Simulation summary

threefold-coordinated N with a dangling bond (bonded to three Ga) near the Al₂O₃/GaN(0001) interface, 1.1 Å into the GaN from interface 2, the N face, (000-1), of GaN against Al2O3, total charge +1, reaction: among the atoms of N-H + H on an anion, a step that breaks N-H, Al-O, Al-O, Al-O and O-H and forms N-H, Al-O, O-Al, Al-O and O-H; HISS (remark: one path at one site in one model; a more direct path may be much lower; not checked against measurements); transition state (TS) energy with the zero set at the non-interacting neutral dangling bond, gas-phase H₂ and GaN valence-band-edge hole -2.80 eV